Calculated properties

We ran rev-vdW-DF2 on bond scission SiH2I2* → SiHI2* + H* on Ru/Si-terminated CsCl-structure RuSi(110) bearing 3.1 coadsorbed PF3 per nm² (0.97 nm² cell) (remark: this method missed its lab check on clean surfaces' barriers) and found that its ETS − E(separately adsorbed products) is 0.95 eV and its transition-state energy relative to the gas-phase reactant is -0.80 eV.